Computed values

r²SCAN predicts that substitutional Sb_Si near the interface of Si4O5N2 with an Si(001) substrate (interface 2, depth 1.2 Å into a-Si4O5N2, CN(N) = 1, CN(O) = 3) (remark: one site in one model; shallow levels aren't counted) has a thermodynamically stable charge state with the Fermi level at the Si valence band maximum of 1 e and a stable defect charge at the n-type limit of the Si gap (E_F = E_CBM) of -1 e. HSE06 predicts that an O vacancy with added F near the interface of SiO2 on Si(001) (model 3) (5.6 Å into the amorphous SiO2 from interface 1) (remark: one site in one model; shallow levels aren't counted) has a thermodynamically stable charge state with the Fermi level at the Si valence band maximum of 1 e and a stable defect charge at the n-type limit of the Si gap (E_F = E_CBM) of 0.00 e. HSE06 gives interstitial H near the interfaces of the Si(001)/SiO2/ZrO2 stack (0.3 Å on the a-SiO2 side of interface 4, the lower (001) face of Si, +1 state bonded to 1 O, -1 state bonded to 1 Si) (remark: one site in one model; shallow levels aren't counted; its depth differs with its charge) a thermodynamically stable charge state with the Fermi level at the Si valence band maximum of 1 e and a stable defect charge at the n-type limit of the Si gap (E_F = E_CBM) of -1 e. HSE06 predicts that a vacant Si site near the boundary between Si2N2O and a Si(001) substrate (3.5 Å from interface 1 into the Si, bonded to 4 Si atoms) (remark: one site in one model; shallow levels aren't counted; a nearby site is lower; a lower state of another sort isn't counted; a broken-symmetry spin state) has a thermodynamically stable charge state with the Fermi level at the Si valence band maximum of 1 e and a stable defect charge at the n-type limit of the Si gap (E_F = E_CBM) of -2 e.